With r2SCAN+rVV10, we obtain for 3C-Ag(110) with a ferroelectric orthorhombic hafnium oxide (110) overlayer (remark: this method missed its lab check) an electronic permittivity of the film along the normal of 4.78.

With r2SCAN+rVV10, we obtain for Pnma LaScO3(100) on Im-3m W(110) (remark: carriers leaked into the film; this method missed its lab check) an electronic permittivity of the film along the normal of 4.65.

With r2SCAN+rVV10, we obtain for Pbam PbZrO3(001), distorted by relaxation, on Pm-3m RuAl(100) (remark: this method missed its lab check) an electronic permittivity of the film along the normal of 5.72.

With r2SCAN+rVV10, we obtain for body-centered cubic tantalum(110) with a tetragonal lanthanum oxyfluoride (100) overlayer (remark: this method missed its lab check) an electronic permittivity of the film along the normal of 3.55.

Calculations on P21 HfZrO4(10-2) on monolayer WSe2 with r2SCAN+rVV10 (remark: this method missed its lab check) yield an electronic permittivity of the film along the normal of 4.85.

With r2SCAN+rVV10, we obtain for face-centered cubic platinum(100) with an orthorhombic strontium hafnate (010) overlayer (remark: this method missed its lab check) an electronic permittivity of the film along the normal of 4.09.

Calculations on hexagonal tungsten carbide (11-20) with a polar orthorhombic zirconia(210) overlayer with r2SCAN+rVV10 (remark: this method missed its lab check) yield an electronic permittivity of the film along the normal of 4.98.

With r2SCAN+rVV10, we obtain for germanium(001) with a silica overlayer, slab 2 of 3 (remark: not checked against measurements) an electronic permittivity of the film along the normal of 2.14.

With r2SCAN+rVV10, we obtain for cubic nickel monoaluminide (110) with a cubic zirconia(110) (distorted by relaxation) overlayer (remark: this method missed its lab check) an electronic permittivity of the film along the normal of 5.11.

With r2SCAN+rVV10, we obtain for face-centered cubic palladium(111) with a t-ZrO2(101) overlayer (remark: this method missed its lab check) an electronic permittivity of the film along the normal of 5.12.

With r2SCAN+rVV10, we obtain for cubic ruthenium aluminide (110) with a t-HfO2(100) (distorted by relaxation) overlayer (remark: this method missed its lab check) an electronic permittivity of the film along the normal of 4.89.

With r2SCAN+rVV10, we obtain for face-centered cubic platinum(100) with a monoclinic alumina(100) overlayer (remark: this method missed its lab check) an electronic permittivity of the film along the normal of 3.02.